Simulation summary

Calculations on a neutral Cl vacancy in K2SCl6 (Fm-3m) (36-atom cell) with RS-DDH yield a calculated largest spacing between adjacent energy levels near the Fermi level of 2.802 eV, a calculated HOMO-LUMO gap of 2.802 eV, a net spin magnetisation per cell of 1 Bohr magnetons and a maximum local spin moment of 0.369 Bohr magnetons. With BEEF-vdW, we obtain for triclinic MgLiCuSiSTe$_3$ (P1) a V/N of 27.0 Å3/atom. Calculations on tetragonal ZrTiAg (P4/nmm) with DFT-r2SCAN yield a heat of formation of -0.06 eV atom⁻¹. Calculations on a neutral missing O atom (VO) in a sheet of SrO$_4$Cl$_2$ (28-atom host supercell) with SCAN (remark: doubtful) yield an EA of 2.10 eV. With DFT-r2SCAN, we obtain for substitutional B on the O site (BO) in cubic Y$_6$In$_2$CO (Fm$\bar{3}$m) (1 out of 4) a substitutional energy of 6.08 eV. With DFT-PBEsol, we obtain for substitutional Cd on the Mg site (CdMg) in tetragonal Mg$_2$TaPt$_3$ (P4/mmm) (1 out of 8) a substitutional energy of 0.86 eV. With DFT-HSE06, we obtain for the (11$\bar{2}$0) surface plane of trigonal Hf$_3$ZrBi$_2$P$_2$ (P3m1) (9.5 Å slab) an E$_{vac}$ − E$_F$ of 4.15 eV. Calculations on a neutral Al vacancy (10-fold site) in SrNi2Al9 (P6/mmm) (24-atom cell) with DFT-r2SCAN yield a density of states within about 0.4 eV of the Fermi energy of 0.253 states/eV per atom. With DFT-r2SCAN, we obtain for a neutral missing Ga atom (VGa) in hexagonal Zr$_6$FeGa$_2$ (P$\bar{6}$2m) (27-atom host supercell, chemical potentials taken from the elemental phases) a formation energy E$_f$ of 3.22 eV. With BEEF-vdW, we obtain for triclinic W$_2$Sn$_2$Te$_3$S$_5$ (P1) (remark: doubtful: it includes the strain energy of another functional's geometry) a ΔH$_{mix}$ relative to WSnTe$_4$ (Cm) and WSnS$_4$ (Cm) of -7.495 meV atom⁻¹. With DD-r²SCANH+SOC, we obtain for Ag substituting for Cu in CsCuS4 (P212121) (25% Ag) a calculated largest spacing between adjacent energy levels near the Fermi level of 3.525 eV and a calculated HOMO-LUMO gap of 3.525 eV. Calculations on a neutral F vacancy (site 2 of 2) in Ba2AuTe2F2 (P-4m2) (28-atom cell) with mBEEF yield a density of states within about 0.4 eV of the Fermi energy of 0.408 states/eV per atom. With DFT-r2SCAN, we obtain for a neutral Sn vacancy (site 1 of 3) in Sn3GeO8 (Cm) (36-atom cell) a net spin magnetisation per cell of 4 Bohr magnetons and a maximum local spin moment of 0.843 Bohr magnetons. With HSE06+D3(BJ), we obtain for a neutral Ga antisite on the Se site (GaSe) (site 6 of 7) in trigonal Ga$_7$AlSe$_7$S (P3m1) (48-atom host supercell) a calculated HOMO-LUMO gap of 0.000 eV. With vdW-DF-cx, we obtain for the (110) surface plane of monoclinic ZrTi$_3$Nb$_3$ (P2$_1$/m) (7.7 Å slab) a density of states within about 0.2 eV of the Fermi energy of 1.393 states/eV per atom. With DFT-r2SCAN, we obtain for substitutional Ag on the Ni site (AgNi) in rhombohedral SrNiAl$_2$ (R3m) (Ag doping level: 12.5%) a unit-cell edge length a of 4.271 Å, a lattice parameter c of 17.11 Å, an average of the 6 shortest interatomic distances from the doping site of 2.642 Å and a relative variation of the volume per atom of 1.568 %.